Simulation summary

- near-interface N dangling bond with two Si back bonds for Si₃N₄ on polar-oriented GaN, 3.3 Å into the amorphous Si3N4 from interface 2, the N face, (000-1), of GaN against Si3N4, total charge 0, reaction: N-H → bare N + H on a nearby anion: r²SCAN + harmonic transition-state theory (remark: one path at one site in one model; the reactants have a lower arrangement; only H's modes are counted; no tunnelling; not checked against measurements) kinetic isotope effect on the forward rate, hydrogen over deuterium (at 125 °C) 3.2, kinetic isotope effect on the forward rate, hydrogen over deuterium (at 400 °C) 2.1
- interstitial molecular O₂ in amorphous In-Ga-Zn-O with In:Ga:Zn of 5:1:6, charge -1, as a superoxide ion, with O bonded to Zn at 2.09 Å, In at 2.27 Å, and O bonded to Zn at 2.05 Å, Zn at 2.10 Å: DFT-r2SCAN (remark: a learned potential made the glass) O-O bond length 1.364 Å, highest harmonic wavenumber of the defect's atoms, with the host held 983 cm-1, mean Bader charge of that O -0.48 e
- rhodium (Rh) (#225), (111)[112̄] shear superimposed on a constant hydrostatic tensile stress of 2 GPa, other stress components relaxed, stress and strain relative to the hydrostatic state: DFT-r2SCAN shortest Rh-Rh distance (among the unstrained crystal's neighbours, at the highest stress) 2.65 Å, longest Rh-Rh distance (among the unstrained crystal's neighbours, at the highest stress) 2.90 Å
- AlF adsorbed on Al/Co-terminated CoAl(110): detailed balance with unit sticking on r²SCAN+rVV10//rev-vdW-DF2 (remark: the same calculation in rev-vdW-DF2 missed its lab check on binding energies; the slab's lower magnetic state isn't used) log10 of the desorption rate constant in s⁻¹ (200 °C) -19.4, log10 of the desorption rate constant in s⁻¹ (300 °C) -13.3, log10 of the desorption rate constant in s⁻¹ (400 °C) -9.1
- 2H-phase WSe₂ (P63/mmc) with 2.08% As-for-Se substitution (dopant concentration 6.7×10²⁰ cm⁻³), layered bulk, neutral dopants in a periodic supercell, undoped r2SCAN+rVV10 lattice parameters, without SOC: TASK on r²SCAN+rVV10 geometries (remark: not checked against measurements) band velocity relative to the undoped band's (corrected for the array's band folding, at the Fermi surface) 0.97, spectral weight kept by the unfolded band (at the Fermi surface) 82 %, share of the band on As (at the Fermi surface) 3.6 %, share of the band on the replaced atom before doping (at the Fermi surface) 0.5 %
- V_O in a-In-Ga-Zn-O (In:Ga:Zn = 3:1:1): DD-PBE0 (remark: a learned potential made the glass; not checked against measurements; some of its traps are shallow in r2SCAN, and may ionise in a larger cell) standard deviation over samples of the transition level (+2/0, between each charge's most stable site) 0.23 eV
- CH₃C on Co/Si-terminated CoSi₂(110): optB88-vdW//rev-vdW-DF2 (remark: the same calculation in rev-vdW-DF2 missed its lab check) formation energy (against CH4(g) and H2(g)) 1.63 eV
- (Mg, Ti)-codoped w-AlN with Mg on 16.7% and Ti on 16.7% of cation sites, 0 GPa, Al₃₂Mg₈Ti₈N₄₈ quasirandom supercell, single configuration: DFT-PBEsol (remark: not checked against measurements) lattice constant a 3.193 Å, lattice constant c 5.006 Å